DFT results

beta-silicon nitride, pair made of a missing nitrogen atom and a boron dopant on a silicon site (VN–BSi), charge +1, spin 1/2, on the N site with 3 Si at a mean 1.73 Å, about Cs symmetry / DD-PBE0 on HSE06 geometries (remark: this charge is never the stable one) / net spin on all the B atoms: 0.02 electrons / net spin on all the N atoms: 0.34 electrons / net spin on all the Si atoms: 0.64 electrons
gas-phase dissociative ionization e⁻ + InMe(NCO) → InMe + NCO⁺ + 2 e⁻ / r²SCAN-D4//ωB97X-D3(BJ) (remark: not checked against measurements) / thermochemical threshold energy at 0 K: 14.44 eV
SiH4 on the W-ended clean WC(0001) slab, coverage 1.14 per nm², intact / rev-vdW-DF2 (remark: at best metastable, as a reacted form is lower in r2SCAN+rVV10) / shortest bond from adsorbate Si to surface W: 2.56 Å
gaseous MoCl(NH2)⁻, sextet, anion of: amidochloromolybdenum / ωB97M-V//ωB97X-D3(BJ) (remark: a ground state's spin is unsure) / electronic energy of the quartet relative to the sextet: 0.06 eV
low-density a-InGaZnO4 (ρ = 5.24 g/cm³), O atom (bonded to 2 In, 1 Ga and 1 Zn; 3.06 Å from the defect) at an O vacancy holding one H (charge +1; as H on metal; the missing O was bonded to 2 In and 2 Zn; nearest metals In at 2.0 Å, Zn at 2.2 Å, In at 2.2 Å, Zn at 2.3 Å and Ga at 3.4 Å) / LAK on r²SCAN geometries (remark: such values missed their lab check; a learned potential made the glass) / quadrupole coupling C_Q of ¹⁷O: -2.47 MHz
polar o-phase (Pca21) HfO2 (111) film with 2 layers of metal ions and vacuum on both sides, polar axis c, with 1 × (OH⁻ added on the positive face and H⁺ added on the negative face) per 45 Å² cell / r²SCAN+rVV10 (remark: not checked against measurements) / change from the bulk in the spacing between cation layers 1 and 2 (counted from the polarization's positive face): 0.0 %
reaction Rh(NH2)(OAc)2(g) + e⁻ → Rh(NH2)(OAc)(g) + OAc⁻(g) / PBE0-D3(BJ)//ωB97X-D3(BJ) (remark: not checked against measurements) / thermochemical threshold energy at 0 K: 0.01 eV
isolated neutral Sc–Ga atom pair, lowest electronic state found, head-on collision, by centre-of-mass energy / scalar-relativistic MP2 (remark: not checked against measurements) / distance of closest approach (at 1000 eV): 0.523 Å / distance of closest approach (at 3000 eV): 0.3586 Å
silicon, rhenium substitutional (ReSi), in its lowest form at each charge / DFT-HSE06 / transition level above valence band (+1/0): 0.03 eV / pressure coefficient of the transition level's height above the valence band (+1/0): -9 meV/GPa / pressure coefficient of the transition level's depth below the conduction band (+1/0): -8 meV/GPa [measured: Si (Fd-3m): defect level below the conduction band = 0.35 eV (single crystal, for Re, donor, DLTS)]
clean GaN(10-10), band of the O-H stretch of OH bonded to Ga (one mode per cell) at the reacting site after the step H2O(g) → OH* + H* (at two bonded surface atoms (bare Ga and bare N)), 1.3 nm² cell / rev-vdW-DF2 (remark: the product may have lower forms) / harmonic wavenumber: 3615 cm-1
Al2Y [Fd-3m], Y on Al's site paired with one Al vacancy / DFT-PBEsol (remark: the same calculation in r2SCAN missed its lab check on diffusion in compounds) / effective formation energy (stoichiometric crystal at 300 °C): 2.85 eV
tetragonal (P42/nmc) HfO2 with Gd on 6.25% of the cation sites and compensating vacancies on 1.56% of the O sites, clamped to the polar phase's (001) plane at 0% biaxial strain, in its own lowest orientation, one quasi-random Hf30Gd2O63 cell / r²SCAN+rVV10 (remark: not checked against measurements; the tetragonal cell is distorted, and is tetragonal only on average; 4f levels left out) / computed band gap (counting any defect levels): 4.79 eV
Al on the Ni site at the coincidence interface between NiAl(110) and O-terminated α-quartz SiO2(0001), one antisite atom per 1.74 nm², matched at 15:8 surface cells, rotated by 30°, SiO2 strained by 2.9% and 0.8% / DFT-r2SCAN (remark: this method missed its lab check; an idealized interface, with no sites tried inside the SiO2; the partner has distorted; the conductor would break within itself first; the fracture surfaces are metastable; the bare oxygen-rich face may have a lower form) / Rice-Wang change in the work of separation per antisite atom (negative if embrittling) (antisite atom on the NiAl fracture surface): -0.44 eV / change in the work of separation per area (antisite atom on the NiAl fracture surface): -0.04 J/m²
gas-phase dissociation ZrF3(NMe2) → ZrF3 + NMe2 / B2GP-PLYP-D3(BJ)//ωB97X-D3(BJ) (remark: not checked against measurements) / bond dissociation energy at 0 K: 3.96 eV
bare copper(111), reaction C2H5O* + H2 → EtOH + H* at a full inhibitor layer of ethanol (bound by EtOH → C2H5O* + ½ H2; 4.7 per nm²), 1.48 nm² cell, gas at 10 Pa / transition-state theory on r²SCAN+rVV10 (remark: this method missed its lab check on layers' densities and losses) / Arrhenius activation energy of the reaction from the adsorbed state (250 °C): 0.38 eV / log10 of the prefactor of the reaction from the adsorbed state in s⁻¹ (250 °C): 9.6 / log10 of the rate constant of the reaction from the adsorbed state in s⁻¹ (250 °C): 5.9 / log10 of the reverse rate constant in s⁻¹ (250 °C): 5.0 / Arrhenius activation energy of desorption of the gaseous product (250 °C): 0.55 eV / log10 of the prefactor of desorption of the gaseous product in s⁻¹ (250 °C): 16.4
gas-phase dissociation MoCpBr → MoBr + Cp / r²SCAN-D4//ωB97X-D3(BJ) (remark: not checked against measurements) / bond dissociation energy at 0 K: 3.55 eV
isolated neutral Na–Y atom pair, lowest electronic state found, spin-unrestricted / scalar-relativistic r²SCAN / expectation value of S² (0.5 Å apart): 0.00 / expectation value of S² (0.6 Å apart): 2.00 / expectation value of S² (0.7 Å apart): 2.00 / expectation value of S² (0.8 Å apart): 2.14 / expectation value of S² (0.9 Å apart): 2.18 / expectation value of S² (1 Å apart): 1.01
H2(ads) → 2 H(ads) on Cp-covered Rh(111) (2.5 Cp nm⁻²), 1.57 nm² cell / harmonic transition-state theory on optB88-vdW//rev-vdW-DF2 (remark: the same calculation in rev-vdW-DF2 missed its lab check on clean surfaces' barriers) / log10 of the backward rate constant in s⁻¹ (300 °C, per site at unit coverages): 7.9 / log10 of the reaction probability per collision from the gas (300 °C, if the layer doesn't block it): -0.6
near-interface dangling-bond defect on a C atom bonded to three Si atoms, in SiO2 on the polar (0001)/(000-1) surfaces of 4H-SiC, 0.8 Å into the 4H-SiC from interface 2, the C face, (000-1), of 4H-SiC against SiO2, total charge 0, reaction: among the atoms of C• + HCl, a step that breaks Cl-H and forms Si-Cl and O-H / RPBE + transition-state theory with a kT/h prefactor (remark: one path at one site in one model; a more direct path may be much lower; not checked against measurements) / log10 of the zero-point-corrected forward rate per second (at 125 °C): -6.7 / log10 of the zero-point-corrected forward rate per second (at 400 °C): 1.5
fcc Rh(111) / L10 TiAl(101) junction, listed from the bottom up, matched at 13:6 surface cells, strained by up to 1%, each crystal's close-packed rows turned from the last one's by 16° / LDA + Landauer transport (remark: the same calculation in r2SCAN missed its lab check on sharp joins of pure metals; an idealized interface; its magnetic state is unsure) / specific resistance of one spin channel alone (spin up): 2.15 fΩ m² / specific resistance of one spin channel alone (spin down): 2.15 fΩ m²
amorphous Al2O3 sandwiched between Mo(110) electrodes with 6.2 additional O atoms/nm², O atom (bonded to 1 Nb at 2.04 Å and 3 Mo at 2.09 to 2.16 Å; bonded to the added Nb; 1.3 Å outside the electrode's outer plane) at Nb on Al's site (2.1 Å into the amorphous Al2O3 from the electrode's outer plane) in a stack / r²SCAN ΔSCF (remark: atoms' shifts narrowly missed their lab check; one small model of the interface; the stack has a lower, rebuilt form; the oxide's binding energies are probably too high) / core-level O 1s binding energy (from the Fermi level, calibrated to one measured line): 531.04 eV
cubic zirconium nitride [Fm-3m], free-standing 0.61 nm diameter [110] nanowire, 8 atoms per repeat, as Zr4N4 / PBEsol on rescaled r²SCAN geometries / computed band gap: 0.16 eV [measured: undoped ZrN (NaCl type, Fm-3m): band gap = 0 eV (a metal, no gap)]
gaseous IO2⁻, singlet, anion of: iodine dioxide / ωB97X-D3(BJ) / harmonic wavenumber (mode 1 of 3 in ascending order): 259 cm-1 / harmonic wavenumber (mode 2 of 3 in ascending order): 746 cm-1 / harmonic wavenumber (mode 3 of 3 in ascending order): 758 cm-1
adsorbate-free wurtzite ZnO(10-10), reaction ZnCl2(py)2* + 2 H* (on O) → Zn vacancy holding 2 H + ZnCl2(py)2(g) (py = pyridine) at a top Zn atom (originally bonded to 3 O), 1.34 nm² cell / r²SCAN+rVV10 (remark: not checked against measurements; a state may be metastable) / desorption energy of the etch product: 3.26 eV
gaseous CF3NF2, name: pentafluoromethylamine / binary-encounter-Bethe (BEB) theory on Hartree-Fock orbitals with an ωB97M-V threshold (remark: not checked against measurements) / total electron-impact ionization cross section at 200 eV: 6.96 Å² / total electron-impact ionization cross section at 500 eV: 4.77 Å² / total electron-impact ionization cross section at 1000 eV: 3.08 Å²
bixbyite In2O3(111) with 3.4 bridging OH nm⁻², after Br substitution of 1.1 OH nm⁻², 1.78 nm² cell / r²SCAN+rVV10 / shift of the vacuum level from the unmodified surface (against the potential deep in the slab): 0.72 eV
TaN(100) (cubic, clean, distorted), surface N atom (bonded to 3 Ta, and to Hf of the adsorbate; 0.7 Å above the adsorbate-free surface's top heavy atom) beside intact adsorbed HfCp(NMe2)3, coverage 0.65 per nm² / PBEsol ΔSCF on r²SCAN+rVV10 geometries (remark: its lab check passed, but had no case like this; the thin slab distorts; the surface is metastable, as it has a lower form; the slab is probably too thin, so it may be 0.4 eV off; a bond of the surface opens) / core-level N 1s binding energy (from the Fermi level, calibrated to one measured line): 396.88 eV / core-level N 1s binding-energy shift (relative to the substrate's own line): -1.76 eV
beta-gallium oxide, pair made of a missing gallium atom and an indium dopant on a gallium site (VGa–InGa), in its lowest form at each charge / DD-r²SCAN (remark: not checked against measurements) / relaxation volume (charge -1, Fermi level at the valence band top): 5.8 Å³ / relaxation volume (charge -1, Fermi level at the conduction band bottom): -1.4 Å³
dissociation step *Mo(C6H6)(CO)3 → *Mo(C6H6)(CO)2 + *CO on O/Mo(110) with 11.4 O atoms per nm² already on the surface, 1.75 nm² cell / RPBE//rev-vdW-DF2 (remark: the layer has a lower arrangement that the search missed; the layer rearranges into a higher form than its reference, and a lower one may exist; the clean surface's cell may differ in width) / energy of the transition state less that on the clean surface, both relative to the gas: 3.79 eV
an isolated pair of neutral V and Ta atoms, lowest electronic state found, head-on collision, by centre-of-mass energy / scalar-relativistic PBE0 (remark: not checked against measurements) / distance of closest approach (at 300 eV): 0.833 Å / distance of closest approach (at 1000 eV): 0.622 Å / distance of closest approach (at 3000 eV): 0.4473 Å
the reaction AlH(CH3)Cl* → Al(CH3)Cl* + H* on Al/Sc-terminated Al3Sc(111) / harmonic transition-state theory on rev-vdW-DF2 (remark: this method missed its lab check on barriers) / log10 of the forward rate constant in s⁻¹ (200 °C): 13.0 / log10 of the forward rate constant in s⁻¹ (300 °C): 13.1 / log10 of the forward rate constant in s⁻¹ (400 °C): 13.0 / log10 of the backward rate constant in s⁻¹ (300 °C, per site at unit coverages): 9.3 / log10 of the reaction probability per collision from the gas (300 °C): 0.0
amorphous In-Ga-Zn oxide (In:Ga:Zn = 5:1:6), O atom (bonded to 2 In and 1 Ga at 1.83 to 2.19 Å), defect-free, quenched sample 2 / r²SCAN with semicore states (remark: such values missed their lab check; a learned potential made the glass) / quadrupole coupling C_Q of ¹⁷O: 4.66 MHz